First-principles data

HISS run on Sn4Rh3, thin (100)-oriented layer, about 12 Å thick, with cobalt in place of the outermost rhodium finished: calculated band gap = 0.00 eV
r2SCAN run on AuCo7Fe2Ti2 (Cm), near configuration (remark: doubtful) finished: density of states within about 0.4 eV of the Fermi level = 0.910 states/eV per atom, spin polarisation near the Fermi level = -52.01 %, net spin moment of the cell = 30.83 μB, largest spin moment on one atom = 3.180 μB, interaction energy of the pair (negative for attraction) = -0.118 eV
HSEsol run on Al3PAsSb (C2221) finished: calculated band gap = 1.76 eV
PBEsol run on La2CoPtO6 (P21/c), (010) surface, 8.7 Å film finished: surface energy = 1.01 J/m²